First-principles data

Compound; Symmetry; System; Functional; net Bader charge on O in the ground state [e]; Bader charge difference Δq of O (defective minus pristine crystal) [e]
monoclinic HfO2; P21/c; N on O's site next to Sr on Hf's site, charge +3, on the O site with 3 Hf at 2.04 to 2.14 Å, atom: O with 1 N at 1.27 Å, 2 Hf at 2.24 to 2.63 Å and 1 Sr at 2.40 Å, 1.3 Å from the defect; r²SCAN; -0.72; 0.57